Computed values

a single Cu adatom on Au(111) under 3% of biaxial tension was studied in transition-state theory on r2SCAN+rVV10 (remark: not checked against measurements; the prefactor is assumed, and may be tenfold off), where its single-path rate of place exchange between adatom and surface atom at 25 °C equals 52000 s⁻¹, its single-path rate of place exchange between adatom and surface atom at 100 °C equals 1.9e+06 s⁻¹, its single-path rate of place exchange between adatom and surface atom at 250 °C equals 1.1e+08 s⁻¹ and its single-path rate of place exchange between adatom and surface atom at 400 °C equals 1.1e+09 s⁻¹.

a single Co adatom on Al(111) with Mg in a quarter of its top layer was studied in transition-state theory on PBEsol with r2SCAN+rVV10's prefactor (remark: not checked against measurements; the adatom is metastable, as it's lower once it enters or rearranges the surface; functionals disagree on its spin; the added element's arrangement is assumed; the prefactor is assumed, and may be tenfold off; only a scale, as the barrier is under 3 kT), where its single-path rate of place exchange between adatom and surface atom at 25 °C equals 4.3e+12 s⁻¹, its single-path rate of place exchange between adatom and surface atom at 100 °C equals 4.3e+12 s⁻¹, its single-path rate of place exchange between adatom and surface atom at 250 °C equals 4.4e+12 s⁻¹ and its single-path rate of place exchange between adatom and surface atom at 400 °C equals 4.4e+12 s⁻¹.

Within transition-state theory on r2SCAN+rVV10, a lone Cu ad-atom on Zn(0001) (remark: this method missed its lab check on barriers; a lower route may have been missed; the prefactor is assumed, and may be tenfold off) is found to have a single-path rate of place exchange between adatom and surface atom at 25 °C of 44000 s⁻¹, a single-path rate of place exchange between adatom and surface atom at 100 °C of 1.5e+06 s⁻¹, a single-path rate of place exchange between adatom and surface atom at 250 °C of 9e+07 s⁻¹ and a single-path rate of place exchange between adatom and surface atom at 400 °C of 8.5e+08 s⁻¹.